Simulation summary

1. Gd2SnI2 (P-3m1): r2SCAN+rVV10 shifted to the HSE06 gap refractive index perpendicular to the c axis at 589 nm 1.54, nc(589 nm) 3.06
2. CaAtCl (C2/m): r2SCAN+rVV10 shifted to the HSE06 gap principal refractive index at 589 nm (25° from a) 1.96, 589 nm refractive index for polarization 46° off the c-axis 1.97, b-axis refractive index at 589 nm 1.99
3. Ti3MgLa2Ca2O12 (P21/c): r2SCAN shifted to the HSE06 gap refractive index at 589 nm for light polarized nearly perpendicular to the ab plane 2.24, b-axis refractive index at 589 nm 2.26, principal refractive index at 589 nm (10° from a) 2.29
4. TlBiCu2Cl6 (R-3): r2SCAN shifted to the HSE06 gap+SOC refractive index perpendicular to the c axis at 589 nm 2.43, nc(589 nm) 2.10
5. TiNaCsSe3 (Cmcm): r2SCAN+rVV10 shifted to the HSE06 gap refractive index along the a axis at 589 nm 2.62, b-axis refractive index at 589 nm 2.60, nc(589 nm) 3.39
6. C10H14Cl4N4Zn (C2/c): r2SCAN+rVV10 shifted to the HSE06 gap principal refractive index at 589 nm (26° from a) 1.65, b-axis refractive index at 589 nm 1.83, 589 nm refractive index for polarization 20° off the c-axis 1.89
7. Y2Ba2O5 (C2/m): r2SCAN shifted to the HSE06 gap 589 nm refractive index for polarization 11° off the c-axis 1.95, principal refractive index at 589 nm (23° from a) 1.96, b-axis refractive index at 589 nm 1.98
8. Sb2O5C (Cm): r2SCAN+rVV10 shifted to the HSE06 gap 589 nm refractive index for polarization 6° off the c-axis 1.98, b-axis refractive index at 589 nm 2.12, principal refractive index at 589 nm (axis close to the bc-plane normal) 2.12
9. Nb2RaK2O7 (I4/mmm): r2SCAN shifted to the HSE06 gap refractive index perpendicular to the c axis at 589 nm 2.12, nc(589 nm) 2.15
10. Na3CuO3 (P42/mnm): r2SCAN shifted to the HSE06 gap refractive index perpendicular to the c axis at 589 nm 2.41, nc(589 nm) 1.68
11. NaCaCuF6 (P-31c): r2SCAN shifted to the HSE06 gap refractive index perpendicular to the c axis at 589 nm 1.57, nc(589 nm) 1.53
12. Ga5As2PS3 (Pmm2): r2SCAN shifted to the HSE06 gap refractive index along the a axis at 589 nm 3.05, b-axis refractive index at 589 nm 2.98, nc(589 nm) 3.00
13. CsCrH4 (C2/m): r2SCAN shifted to the HSE06 gap b-axis refractive index at 589 nm 1.86, refractive index at 589 nm normal to the bc plane 1.88, nc(589 nm) 2.33
14. GaNiBO4 (Cmcm): r2SCAN+U shifted to the HSE06 gap refractive index along the a axis at 589 nm 1.88, b-axis refractive index at 589 nm 1.90, nc(589 nm) 1.91
15. AlGa2Te3 (C2/m): r2SCAN+rVV10 shifted to the HSE06 gap 589 nm refractive index for polarization 22° off the c-axis 3.20, b-axis refractive index at 589 nm 3.28, principal refractive index at 589 nm (39° from a) 3.41
16. Cu2S3O12 (C2/c): r2SCAN shifted to the HSE06 gap 589 nm refractive index for polarization 27° off the c-axis 2.35, b-axis refractive index at 589 nm 4.41, principal refractive index at 589 nm (62° from a) 4.65
17. C12H10Cl2HgN4O2 (P2/c): r2SCAN+rVV10 shifted to the HSE06 gap 589 nm refractive index for polarization 16° off the c-axis 1.72, b-axis refractive index at 589 nm 1.81, principal refractive index at 589 nm (28° from a) 2.12
18. C15H14N2O2S (P-1): r2SCAN+rVV10 shifted to the HSE06 gap principal refractive index at 589 nm (42° from a) 1.64, 589 nm refractive index for polarization 36° off the c-axis 1.95, principal refractive index at 589 nm (49° from a) 2.14
19. Cu3Mo2O9 (Pnma): r2SCAN shifted to the HSE06 gap refractive index along the a axis at 589 nm 2.08, b-axis refractive index at 589 nm 2.18, nc(589 nm) 2.13
20. C14H12B2O4 (P21/c): r2SCAN+rVV10 shifted to the HSE06 gap principal refractive index at 589 nm (4° from a) 1.63, b-axis refractive index at 589 nm 1.81, refractive index at 589 nm for light polarized nearly perpendicular to the ab plane 2.57
21. PdCs2I6 (I4/mmm): r2SCAN+rVV10 shifted to the HSE06 gap refractive index perpendicular to the c axis at 589 nm 3.11, nc(589 nm) 1.76
22. ScNaGe2Cl8 (P-1): r2SCAN+rVV10 shifted to the HSE06 gap principal refractive index at 589 nm (48° from a) 1.93, 589 nm refractive index along an indicatrix axis inclined at 30° to b 2.01, principal refractive index at 589 nm (42° from a) 2.05
23. Ag3PSe4 (I-42m): r2SCAN+rVV10 shifted to the HSE06 gap refractive index perpendicular to the c axis at 589 nm 3.38, nc(589 nm) 3.44
24. ZnCm2(SO4)2(TeO3)2 (P-1): r2SCAN shifted to the HSE06 gap 589 nm refractive index for polarization 32° off the c-axis 1.80, 589 nm refractive index along an indicatrix axis inclined at 57° to b 1.86, principal refractive index at 589 nm (22° from a) 1.89